Simulation summary

amorphous Ga-Zn oxide (Ga:Zn = 1:5), Zn atom (bonded to 4 O; 3.95 Å from the defect) at interstitial H (charge +1; as a hydroxyl; nearest metals Zn at 2.4 Å, Ga at 2.5 Å, Zn at 2.6 Å, Zn at 2.6 Å and Zn at 2.8 Å) by DFT-r2SCAN (remark: such values missed their lab check; a learned potential made the glass; includes a lasting rearrangement of the glass) -> ⁶⁷Zn quadrupole coupling C_Q (eQV_zz/h) 28.9 MHz, EFG asymmetry parameter η 0.40
interstitial hydrogen in amorphous indium silicon oxide (In:Si = 5:1), sample #2, 155 atoms by DD-PBE0 (remark: a learned potential made the glass; the activation energy is too high, to judge by measurements on In-Ga-Zn oxides) -> percolation barrier for migration, referenced to the deepest site, charge +1 1.34 eV
hydroxylated hexagonal La2O3(0001) surface with 10.0 OH/nm², band of the antisymmetric Hf-O stretch of O bonded to Hf and three La (mixed with the antisymmetric La-O stretch of O bonded to Hf and three La; one mode per cell) at the reacting site after the step O-H* + O-HfCl3* → (O)2HfCl2* + HCl (earlier: HfCl4 binds at O-H and loses Cl as HCl), 1.2 nm² surface cell by DFT-PBEsol (remark: not checked against measurements; one of several forms of this termination; the product may have lower forms; less sure, as it couples to atoms that were held) -> infrared intensity I⊥ (per cell, field perpendicular to the surface plane) 0.6 km/mol
the reaction O2* → 2 O* on Rh(211) precovered with 2.8 CH2CHCH2 per nm², 1.07 nm² cell by r²SCAN+rVV10//rev-vdW-DF2 (remark: the same calculation in rev-vdW-DF2 missed its lab check on clean surfaces' barriers; the slab's lower magnetic state isn't used) -> intrinsic activation energy of the surface step, from the adsorbed reactant 0.36 eV, ΔETS relative to the clean surface (gas-phase reference for both) 0.32 eV
gas-phase dissociative ionization e⁻ + Mg(OH)(dmap) → Mg(OH) + dmap⁺ (rearranged) + 2 e⁻, dmap: 1-dimethylamino-2-propoxo by r²SCAN-D4//ωB97X-D3(BJ) (remark: not checked against measurements) -> thermodynamic threshold (T = 0 K) 9.06 eV
bare Ge(100), with buckled dimers (p(2×2)), gain peak (mostly the rock of CH3 bonded to N; the lower in wavenumber of 2 such) in the infrared difference spectrum (after less before, reacting groups only, field normal to the surface, 20 cm-1 line width) of the step Hf(NEtMe)4 → Hf(NEtMe)3* + NEtMe*, 1.3 nm² cell by r²SCAN+rVV10 (remark: not checked against measurements; the product may have lower forms) -> IR intensity gained per cell (single-line equivalent at equal height) 1.7 km/mol
reaction Cu(iPr-amd)* → Cu(CH3CH(CH3)NC(CH3)NC(CH3)CH3)* + H* on Al/Cu-terminated θ-CuAl2(101), iPr-amd: N,N'-diisopropylacetamidinate by optB88-vdW//rev-vdW-DF2 (remark: the same calculation in rev-vdW-DF2 missed its lab check) -> intrinsic activation energy of the surface step, from the adsorbed reactant 1.53 eV, TS energy vs. gas-phase reactant -3.00 eV
SiH4 adsorbed on Si-terminated Mo3Si(110) precovered with 7.4 Br per nm², 1.35 nm² cell by r²SCAN+rVV10//rev-vdW-DF2 (remark: a rough estimate, and no saddle) -> energy cost of forcing the molecule through the layer, with respect to the gas 0.60 eV